Computed values

Crystal; Case; Method; Remark; ¹⁷O quadrupole coupling C_Q (eQV_zz/h) [MHz]; Asymmetry ηQ of the quadrupole coupling tensor
low-density non-crystalline InGaZnO4 (mass density 5.24 g/cm³); O atom (bonded to 2 Ga and 1 Zn at 1.85 to 1.92 Å), defect-free, quenched sample 7; r²SCAN; "such values missed their lab check; a learned potential made the glass"; 4.74; 0.42